Calculated properties

monoclinic (P21/c) ZrO2 with La on 3.12% of the cation sites and F on 1.56% of the anion sites, stress-free, one quasi-random Zr31LaO63F cell by DFT (PBEsol) => mean strain-clamped static permittivity, electronic plus ionic 20.9, lowest principal clamped static permittivity ε^S 17.4, intermediate principal value of the clamped static dielectric tensor 21.5, largest principal static ε_r at constant strain 23.7
Si(OEt)4 adsorbed on α-cristobalite SiO2(101) with 4.9 Si-CH3 per nm², coverage 0.61 per nm², intact by HSE06-D3//r²SCAN+rVV10 (remark: not checked against measurements) => binding energy to the surface (negative if bound) -0.64 eV
wurtzite GaN with Mg on 12.5% of the cation sites and Si on 12.5% of the cation sites, stress-free, one quasi-random Ga36Mg6Si6N48 cell, lowest unconstrained path found for polarization reversal in 48 formula units by DFT (PBEsol) (remark: not checked against measurements) => polarisation switching barrier 91.9 meV per formula unit
Hf2CuSb3 (space group P-4m2), r2SCAN structure by r²SCAN+SOC + Boltzmann transport with a constant relaxation time (remark: the same calculation in r2SCAN missed its lab check on Hall coefficients for a constant mean free path; a component's sign depends on the scattering that is assumed; so anisotropic that a polycrystal's value can lie far from the mean) => ordinary Hall coefficient for B ∥ a and ω_cτ ≪ 1 at 295 K (R_H < 0 for electrons) 2.30 ×10⁻¹⁰ m³/C, low-field ordinary R_H (295 K, H ∥ c) 1.45 ×10⁻¹⁰ m³/C, direction-averaged ordinary low-field Hall coefficient R_H at 295 K (negative for electrons) 2.01 ×10⁻¹⁰ m³/C
clean Si(001)-(2×1) capped with a single atomic layer of As, reaction Al (adatom) + As (top layer) → Al (top layer) + As (adatom) (an adatom's exchange into the top layer), A = 2.36 nm² per surface cell by rev-vdW-DF2//r²SCAN+rVV10 (remark: not checked against measurements) => reaction energy (ΔE_rxn) 0.46 eV
graphite (0001), one impact of a neutral 5 eV Ar atom, projectile launched 60° from the normal, aimed to miss one top-layer carbon atom by 1.79 Å and another by 1.37 Å, 0 K substrate, depths taken from the highest host atom, negative above it by r²SCAN molecular dynamics (remark: one trajectory, not a mean) => distance from the projectile to the nearest atom at 72.8 fs 2.58 Å, distance from the projectile to the nearest atom at 88.4 fs 2.83 Å, distance from the projectile to the nearest atom at 119.6 fs 3.18 Å, distance from the projectile to the nearest atom at 135.2 fs 3.37 Å, distance from the projectile to the nearest atom at 150.7 fs 3.54 Å, distance from the projectile to the nearest atom at 181.9 fs 3.83 Å
neutral Co atom interacting with a neutral Hg atom in vacuum, lowest electronic state found, head-on collision, vs. center-of-mass energy by scalar-relativistic r²SCAN (remark: not checked against measurements) => apsis of the collision at 300 eV 0.883 Å, apsis of the collision at 1000 eV 0.658 Å, apsis of the collision at 3000 eV 0.4812 Å
clean copper (111) surface, ordered monolayer of the carboxylic acid C13H26O2 (R-COOH → RCOO* + ½ H2, R = dodecyl) by r²SCAN+rVV10 on rev-vdW-DF2 geometries (remark: this kind of calculation missed its lab check) => packing density with the lowest energy per molecule among 3.64, 4.55 and 5.21 5.21 molecules/nm²
aqueous conversion of [Ce(OH)(H2O)7]³⁺ (dodecahedral, singlet) to [Ce(OH)(H2O)6]³⁺ (pentagonal bipyramidal, singlet), stoichiometry completed with H₂O(l) by r²SCAN-D4/SMD//B3LYP-D4 with no outer waters (remark: not checked against measurements) => standard free energy change ΔG° at 25 °C 17.5 kJ/mol
amorphous SiO2 between TaN(001) electrodes with 4.0 more O per nm², O atom (bonded to 2 Si at 1.59 to 1.61 Å with an angle of 144°; 4.7 Å into the amorphous SiO2 from the electrode's outer plane) in a stack by PBEsol ΔSCF on r²SCAN geometries (remark: atoms' shifts narrowly missed their lab check; one small model of the interface; the oxide's binding energies are probably too high) => XPS binding energy of O 1s with respect to the Fermi level, calibrated to a single experimental line 532.41 eV
AlN(10-10) surface with each top-layer Al capped by one NH2 and each top-layer N by one H, band of the Mo-N stretch of NH bonded to Al and Mo (mixed with the Al-N stretch of NH bonded to Al and Mo; bend of NH bonded to Al and Mo; one mode per cell) at the reacting site after the step N-H* + MoO2Cl2 → N-MoO2Cl* + HCl, in-plane cell area of 0.9 nm² by DFT (PBEsol) (remark: not checked against measurements; the product may have lower forms) => per-cell infrared absorption intensity for light polarized normal to the surface 42 km/mol
CuInP2S6-type monolayer of CuInP2S6 at the transition state of uniform reversal with its dipole opposite to the polar form's, the polar form is taken with its dipole pointing up, in an applied vertical field D/ε0, positive upward, atoms held fixed by DFT (PBEsol) (remark: not checked against measurements) => energy relative to its polar form at -2 V/nm 200.94 meV per 10-atom cell, energy relative to its polar form at -1 V/nm 209.13 meV per 10-atom cell, energy relative to its polar form at -0.4 V/nm 214.11 meV per 10-atom cell, energy relative to its polar form at 0 V/nm 217.44 meV per 10-atom cell, energy relative to its polar form at 0.4 V/nm 220.80 meV per 10-atom cell, energy relative to its polar form at 1 V/nm 225.87 meV per 10-atom cell
substrate-free Hf0.5Zr0.5O2 film 5 cation layers thick, cut parallel to the (111) plane of the monoclinic P21/c crystal, alternating Hf and Zr planes, bare surfaces by PBEsol on r²SCAN+rVV10 geometries (remark: not checked against measurements) => surface energy per unit area (mean of both faces) 1.34 J/m^2, E_rel (reference: bulk monoclinic P21/c) 409.6 meV per cation, size of the vacuum-level shift from one face to the other 0.00 eV
Si(111), with one H on each top Si atom, C atom (in C5H3F6O2; bonded to 3 F and C; one of 2 alike) of reacted hexafluoroacetylacetone (enol) (turned into C5H3F6O2 (with H from the slab, on Si)), coverage 0.87 per nm² by PBEsol ΔSCF on r²SCAN+rVV10 geometries (remark: its lab check passed, but had no case like this; other products may be lower; less sure, as electrons probably drifted into a level that the hole pulls down) => C 1s binding energy (referenced to the vacuum level of the adsorbate-free surface, calibrated to one measured line) 296.84 eV
non-crystalline In–Ga–Zn oxide with [In]:[Ga]:[Zn] = 3:1:2, O atom (bonded to 1 Ga and 3 Zn; 3.41 Å from the defect) at an O vacancy holding one H (charge +1; as H on metal; the missing O was bonded to 2 In and 1 Ga; nearest metals Ga at 1.8 Å, In at 2.2 Å, In at 2.4 Å, Ga at 3.4 Å and Zn at 3.5 Å) by HSE06 on r²SCAN geometries (remark: such values missed their lab check; a learned potential made the glass) => ¹⁷O quadrupole coupling constant (C_Q) 0.61 MHz
gas-phase dissociation InMe(CF3)⁻ → In(CF3) + CH3⁻ by ωB97M-V//ωB97X-D3(BJ) (remark: not checked against measurements) => ΔE_diss(0 K) 3.01 eV
3C-SiC (space group F-43m), (V_Si + V_C) complex, 3C stacking, S = 1 center with charge 0, roughly C_3v-symmetric by r²SCAN on HSE06 geometries (remark: such values missed their lab check; not corrected for spin contamination) => axial ZFS D_SS from the spin-spin interaction alone 2004 MHz, magnitude of the transverse zero-field splitting from dipolar spin-spin coupling alone 0.00 MHz
polar orthorhombic (Pca21) ZrO2 with Al on 6.25% of the cation sites and compensating vacancies on 1.56% of the O sites, with the dopants filling adjacent cation planes in turn, normal to the polar phase's b axis, stress-free, Zr30Al2O63 cell, single domain, axis 1 the long one and 3 along the polarization as counted from fluorite by DFT (PBEsol) (remark: not checked against measurements) => piezoelectric charge constant d33 -3.2 pm/V, piezoelectric charge constant d31 -3.9 pm/V, piezoelectric charge constant d32 -2.8 pm/V, piezoelectric charge constant d15 -3.9 pm/V, piezoelectric charge constant d24 13.4 pm/V, film piezoelectric modulus d33,f under substrate clamping, along c -5.01 pm/V
the gas-phase dissociative electron attachment e⁻ + ZnCl(OMe) → Zn(OMe) + Cl⁻ by B2GP-PLYP-D3(BJ)//ωB97X-D3(BJ) (remark: not checked against measurements) => 0 K thermochemical limit for the reaction 0.89 eV
the reaction SiH2Cl2* → SiHCl2* + H* on Si-terminated CoSi2(111) precovered with 16.1 Si per nm², 1.12 nm² cell by optB88-vdW//rev-vdW-DF2 (remark: the same calculation in rev-vdW-DF2 missed its lab check on clean surfaces' barriers; the clean surface's value is doubtful; it binds differently on the clean surface) => TS energy shift, covered minus clean surface, gas-referenced 0.31 eV
amorphous indium zinc oxide with an atomic In:Zn ratio of 5:1, O atom (bonded to 4 In; 2.67 Å from the defect) at an O vacancy holding one H (charge +1; as H on metal; the missing O was bonded to 3 In and 1 Zn; nearest metals In at 2.0 Å, Zn at 2.5 Å, In at 2.6 Å, In at 2.8 Å and In at 3.0 Å) by LAK on r²SCAN geometries (remark: such values missed their lab check; a learned potential made the glass) => ¹⁷O quadrupole coupling constant (C_Q) -2.27 MHz
HfO2/SiO2 on Si0.5Ge0.5(001) strained to Si, mean line of the regular Si atoms inside the amorphous SiO2 on the channel's upper face in a stack by PBEsol on HSE06 geometries (remark: one small model of the interface; the alloy is an ordered stand-in; the frozen core made Si's shifts 12% too large in test molecules) => standard deviation of the initial-state Si 2p core-level shift across atoms 0.22 eV
amorphous indium zinc oxide with an atomic In:Zn ratio of 1:3, In atom (neighbours O at 2.14, 2.17, 2.17, 2.21 and 2.26 Å; nearest metal Zn at 3.14 Å; 2.0 Å from the defect) with the most spin in its sphere at an O vacancy (charge +1; the missing O was bonded to 2 In and 2 Zn; nearest metals In at 2.0 Å, Zn at 2.4 Å, In at 2.5 Å, Zn at 2.7 Å and Zn at 2.8 Å) by HSE06 on r²SCAN geometries (remark: not checked against measurements; a learned potential made the glass; it may ionize in a larger cell; this method's Ga and In couplings were 30 to 70% too small in two measured radicals; the isotropic part lacks core polarization; this form is never the stable one in HSE06) => ¹¹⁵In hyperfine tensor average (A_xx + A_yy + A_zz)/3 2158 MHz, principal ¹¹⁵In hyperfine coupling constant of least magnitude 2095 MHz, middle eigenvalue of the In-115 hyperfine matrix (ordered by magnitude) 2099 MHz, ¹¹⁵In A-tensor principal value (largest by absolute value) 2280 MHz
the gas-phase dissociation GaF2(OH) → GaF2 + OH by PBE0-D3(BJ)//ωB97X-D3(BJ) (remark: not checked against measurements) => bond dissociation energy at 0 K 4.06 eV
GaN, (V_Ga + Al_Ga) complex, charge 0, spin 3/2, about Cs symmetry, nucleus: N with 1 Al at 1.87 Å and 2 Ga at 1.92 Å, 3.51 Å from the atom with the most spin by r²SCAN on HSE06 geometries => C_Q(¹⁴N) 2.69 MHz, net unpaired spin inside the atomic Voronoi polyhedron 0.591 electrons
low-density a-InGaZnO4 (ρ = 5.24 g/cm³), O atom (bonded to 2 In and 1 Ga at 1.89 to 2.18 Å), defect-free, melt-quenched sample 3 by LAK on r²SCAN geometries (remark: such values missed their lab check; a learned potential made the glass) => ¹⁷O quadrupole coupling constant (C_Q) 4.44 MHz
gas-phase reaction Rh(hfac)(CO)2 → Rh(hfac)(CO) + CO, hfac: hexafluoroacetylacetonato by CCSD(T)//PBE0-D3(BJ) (remark: not checked against measurements) => bond dissociation enthalpy, ΔH_298 220.6 kJ/mol
alpha-Al2O3 (space group R-3c), C on Al's site by r2SCAN meta-GGA (remark: this charge state isn't settled) => nearest-neighbour C–O distance, charge state -5 1.49 Å, Δr(C) from the lattice site, q = -5 1.76 Å
the reaction CH2CHCH2* → CH2CHCH* + H* on Si-terminated MnP-type RhSi(011) (axes b < a < c) by optB88-vdW//rev-vdW-DF2 (remark: not checked against measurements) => reaction energy at infinite separation of the adsorbed species 0.11 eV
pristine Ru(0001), reaction [C4H11O3P]* + Ru(PhEt)(Et-chd) → [C4H11O3P]Ru(PhEt)* + Et-chd (Ru(PhEt)(Et-chd) = (1-ethyl-1,4-cyclohexadiene)(ethylbenzene)ruthenium) at a full inhibitor layer of butylphosphonic acid (bound by BuPO3H2 → PC4H10O3* + ½ H2; 5.7 per nm²), less one molecule per cell,, A = 1.57 nm² per cell by r²SCAN+rVV10 (remark: not checked against measurements; from a constrained structure, not a true saddle; the reference layer relaxed to a lower form) => E_TS − E(separated reactants) 4.28 eV, activation energy E_a referenced to the adsorbed state 5.06 eV
transition state for MoF6 + Si(NH2)4 → Mo(NH2)F5 + SiF(NH2)3 in the gas phase, singlet path; second reactant: a molecular model of an amino group; surface modeled: silicon nitride by ωB97X-D3(BJ) => Mo-F distance (breaking bond) 2.02 Å, Mayer bond order (MBO) of the Mo–F bond being broken 0.58, Si-N distance (breaking bond) 1.94 Å, Mayer bond order (MBO) of the Si–N bond being broken 0.72, Mo···N separation in the nascent bond 2.14 Å, Mayer bond order of the incipient Mo···N bond 0.79
gaseous Rh(MeCp)(cod), name: (1,5-cyclooctadiene)(methylcyclopentadienyl)rhodium by B2GP-PLYP-D3(BJ)//ωB97X-D3(BJ) (remark: not checked against measurements; the ion is at best metastable) => electron affinity E(optimized neutral) − E(optimized anion) -0.42 eV, first VDE of the corresponding monoanion 0.16 eV